First-principles data

Within r2SCAN + SOC, C14H10Cl2N4 (space group C2/c) is found to have a hole-band spin splitting of 0.00 meV, a coefficient α of the SOC-induced valence-band spin splitting of 0.00 eV Å, a conduction band spin-splitting energy of 0.00 meV and a spin-splitting parameter α of the conduction band of 0.00 eV Å.